First-principles data

| Crystal | Space group | System | Theory | Remark | Conduction-band effective mass [m_e] |
|---|---|---|---|---|---|
| h-BN | P6_3/mmc, hexagonal | - | r2SCAN+rVV10 | - | 0.54 |
| TiZnGeO5 | C2/c, monoclinic | - | PBEsol | doubtful | 0.89 |
| C7H6N4Te | P-1 | - | LDA | - | 3.75 |
| SrAsH | R3m | -0.75% biaxial strain in the (0001) plane | HSE06 | - | 0.36 |
| GaAlSe2 | Cm, monoclinic | - | HLE17 | - | 0.23 |
| Sc2Mg3O6 | R3m, rhombohedral | - | HSEsol | - | 0.75 |
| TlIBr6 | R-3m, rhombohedral | - | WC | - | 0.33 |
| SeOH2 | Pca2_1, orthorhombic | at 1.5 GPa | r2SCAN+D3(BJ) | - | 0.39 |
| ilmenite CdSnO3 | R-3 | +2.4% uniaxial strain along [1-100], other dimensions held | r2SCAN+D3(BJ)-ATM | - | 0.20 |
| Ba3GeS4 | P4/mmm, tetragonal | - | rSCAN | - | 0.28 |
| CSe2 | P4_2/mnm, tetragonal | at 3 GPa | r2SCAN+D4 | - | 0.65 |
| B6As5Sb | Pm, monoclinic | -2% biaxial strain in the (100) plane | TASK | - | 0.28 |
| CdZnMg4O6 | C2, monoclinic | -1% uniaxial strain along [010] | PBEsol | - | 0.28 |
| Ca2SeF2 | P-3m1, trigonal | on the lattice of Ca2SF2 | PBEsol | - | 0.62 |
| SnGeO4 | Cmmm, orthorhombic | -1.2% biaxial strain in the (100) plane | mBEEF | - | 0.23 |
| C9H5N | P-1, triclinic | at 4 GPa | r2SCAN+rVV10 | doubtful | 2.23 |
| Na5H4F | R-3m, rhombohedral | - | vdW-DF | - | 0.54 |
| NbCs3O4 | Imm2, orthorhombic | +0.75% biaxial strain in the (001) plane | vdW-DF | - | 0.54 |
| BaAg2C2O6 | P-3 | on the lattice of PbAg2C2O6 | rev-vdW-DF2 | - | 0.70 |
| NaRb2NF6 | Fm-3m, cubic | on the lattice of Cs2NaNF6 | r2SCAN+D3(BJ) | - | 1.65 |
| SnAg2CaTe4 | I-42m, tetragonal | - | PBEsol+D3 | - | 0.12 |
| HfGe2Si3N8 | Pm, monoclinic | - | r2SCAN | - | 0.41 |
| Al4CoZnO8 | F-43m, cubic | - | r2SCAN | - | 3.00 |
| AgCa2LiCl6 | R3, rhombohedral | +1% biaxial strain in the (0001) plane | optPBE-vdW | - | 0.55 |